Computed values

Crystal, Case, Theory, Remark, Result
bare (110) face of molybdenum, "butanal adsorbed, simulation cell cross-section 1.12 nm²", transition-state theory on r2SCAN+rVV10, -, "molecular desorption activation energy from the local Arrhenius slope at 250 °C 2.59 eV; log10 of the frequency factor for molecular desorption in s⁻¹ at 250 °C 18.7; log10[k_des,mol (s⁻¹)] at 150 °C -12.1; log10[k_des,mol (s⁻¹)] at 250 °C -6.2; log10[k_des,mol (s⁻¹)] at 350 °C -2.2; log10[k_des,mol (s⁻¹)] at 450 °C 0.6"
bare amorphous Al2O3, "reaction SiMe3(NMe2) → SiC4H12N* + CH3* (SiMe3(NMe2) = (dimethylamino)trimethylsilane), 1.11 nm² cell, gas at 10 Pa", transition-state theory on optB88-vdW//r2SCAN+rVV10, r2SCAN+rVV10 missed its lab check on sticking probabilities; one patch of a glass that a learned potential made; with estimated vibrations, "log10 of the net rate per site in s⁻¹ at 150 °C, for this reaction in the absence of competing ones 0.2; log10 of the net rate per site in s⁻¹ at 250 °C, for this reaction in the absence of competing ones 2.4; log10 of the net rate per site in s⁻¹ at 350 °C, for this reaction in the absence of competing ones 3.6; log10 of the net rate per site in s⁻¹ at 450 °C, for this reaction in the absence of competing ones 2.7"
capture of a free electron by vapor-phase CF3COOH with dissociation to CF3⁻ + HOCO, parent molecule: trifluoroacetic acid, B2GP-PLYP-D3(BJ)//ωB97X-D3(BJ), not checked against measurements, thermodynamic threshold energy at 0 K 2.09 eV
gas-phase proton-transfer reaction MoO2Cl2 + H2O2 → MoO2(OOH)Cl + HCl, -, transition-state theory with Eckart tunneling on r2SCAN-D4//ωB97X-D3(BJ), the same calculation in ωB97M-V missed its lab check on rates, base-10 logarithm of the limiting high-pressure rate constant k∞ in cm³ molecule⁻¹ s⁻¹ at 100 °C -18.3; base-10 logarithm of the limiting high-pressure rate constant k∞ in cm³ molecule⁻¹ s⁻¹ at 200 °C -17.5; base-10 logarithm of the limiting high-pressure rate constant k∞ in cm³ molecule⁻¹ s⁻¹ at 300 °C -17.0; base-10 logarithm of the limiting high-pressure rate constant k∞ in cm³ molecule⁻¹ s⁻¹ at 400 °C -16.5
bare W(110), "(cyclopentadienyl)tris(dimethylamido)hafnium adsorbed on a full inhibitor layer of 1,2,4-triazole (bound by triazole → C2H3N3*; 2.7 per nm²), 1.48 nm² cell", rev-vdW-DF2//r2SCAN+rVV10, not checked against measurements, "molecular adsorption energy, E(surface + molecule) − E(surface) − E(molecule) -1.08 eV"
amorphous SiO2, "reaction Si-O + H2O → Si-OH + H-O of one molecule with one Si-O bond, at one 1.63 Å bond picked as typical, with the attacked Si bonded to 4 O, and the leaving O to 2 Si at an angle of 126° to the bond", transition-state theory on r2SCAN+rVV10, not checked against measurements; a learned potential made the glass; may be several orders of magnitude too high; no tunnelling or back reaction, "lg k at 25 °C (rate constant k in s⁻¹, reactant molecule already beside the bond) -17.3; log10 of the reaction rate per bond in s⁻¹ at 25 °C, in equilibrium with the gas at 1 bar -17.6"
gaseous TaCl4(NHtBu)⁺, "doublet, cation of: (tert-butylamido)tetrachlorotantalum", ωB97X-D3(BJ), the ion is at best metastable, maximum bond angle θ(Cl-Ta-N) 131 °
gaseous AsH(SiH3), name: hydrido(silyl)arsenic, ωB97M-V//ωB97X-D3(BJ), -, contribution of arsenic 4p atomic orbitals to the molecular orbital holding the excess electron in the relaxed anion 90 %; contribution of hydrogen 1s atomic orbitals to the molecular orbital holding the excess electron in the relaxed anion 6 %; root-mean-square (RMS) radius of the orbital occupied by the extra electron in the geometry-optimized anion 1.8 Å